Calculated properties

When AlHMe2 adsorbed on bare monoclinic HfO2(-111) (molecularly adsorbed at 0.76 per nm²) is calculated with r²SCAN+rVV10, the energy cost of deforming the surface to its adsorbed geometry is 0.74 eV, the adsorbate preparation energy is 0.79 eV, the interaction energy between the deformed adsorbate and the deformed surface is -4.33 eV and the Ec^nl contribution to E_ads is -0.34 eV.